First-principles data

## Fr2WOCl5 (I4mm), (100) surface, 7.1 Å film
r2SCAN+rVV10 results
surface energy σ: 0.19 J m-2

## copper manganese sulfide (CuMn2S4) (#141), Zn atom occupying a Mn lattice site (ZnMn), 1-in-8 replacement
HSE06 hybrid DFT results
DOS within ~0.4 eV of E_F: 0.224 states/eV per atom
degree of spin polarisation around E_F: 97.31 %
total magnetic moment per cell: 23 μ_B
maximum site-projected spin moment: 4.054 μ_B

## HfMnPd6 (P63/mmc)
r2SCAN meta-GGA results
DOS within ~0.4 eV of E_F: 0.664 states/eV per atom
degree of spin polarisation around E_F: 2.43 %
maximum site-projected spin moment: 4.279 μ_B

## lanthanum palladium germanide (LaPdGe2), (001)-oriented slab, ca. 9 Å thick, outermost lanthanum exchanged for yttrium
r2SCAN meta-GGA results
work function: 4.24 eV

## HfSiO4(110) (#141), 7.0 Å thick
PBE0@PBE results
IP: 9.51 eV

## Mo-Rh-Co compound MoRh2Co (#139)
HSE06 hybrid DFT results
remark: doubtful: it includes the strain energy of another functional's geometry
E_form: -0.27 eV atom⁻¹

## VSi2O6(001) (#15), 5.0 Å thick
r2SCAN+rVV10 results
remark: doubtful: it includes the strain energy of another functional's geometry
surface energy σ: 1.77 J m-2

## BaSr3Zn2 (P4mm), (110) surface, 5.5 Å film
r2SCAN+SOC results
work function: 2.59 eV

## InAl3As3Sb (R3m), (11-20) surface, 8.4 Å film
PET-OMAD-S (machine-learned potential) results
surface energy σ: 0.60 J m-2

## LaPtSi2 (Cmcm)
DFT (PBEsol) results
K_0: 128 GPa

## Ca-Mg compound Ca3Mg4 (#176), (0001)-oriented surface, 8.2 Å thick
DFT-LDA results
DOS within ~0.2 eV of E_F: 0.936 states/eV per atom

## AlTi3CN (#164), neutral Ti-on-Al antisite (TiAl), 48 atoms per supercell, pure elements as reference
r2SCAN meta-GGA results
formation energy E_f: 0.97 eV